1. adlayer of PhMe on Mo(110), surface cell area 1.75 nm²: rev-vdW-DF2 work function of the adsorbate-covered surface at 0.6 per nm² 4.33 eV, mean Bader charge per adsorbate at 0.6 per nm² -0.91 e, work function of the adsorbate-covered surface at 1.1 per nm² 3.99 eV, mean Bader charge per adsorbate at 1.1 per nm² -0.99 e, work function of the adsorbate-covered surface at 1.7 per nm² 3.63 eV, mean Bader charge per adsorbate at 1.7 per nm² -1.03 e